Computed values

## HfTaNbN3 in P3m1, neutral O_i, 48-atom cell
GGA-PBEsol results
density of states within about 0.4 eV of the Fermi level: 0.276 states/eV per atom

## Y5InAl2 in Fmmm, neutral Y_In, 32-atom cell
HSE12s results
density of states within about 0.4 eV of the Fermi level: 0.904 states/eV per atom

## corundum-type V2O3
r²SCAN results
density of states within about 0.4 eV of the Fermi level: 0.484 states/eV per atom
spin polarisation near the Fermi level: 99.31 %
largest spin moment on one atom: 1.903 μB
observed: ordered moment 1.2 μB (for V)

## HfTaS2Se2 in C2/m, P_S, 1 in 12
DFT-LDA results
density of states within about 0.4 eV of the Fermi level: 0.363 states/eV per atom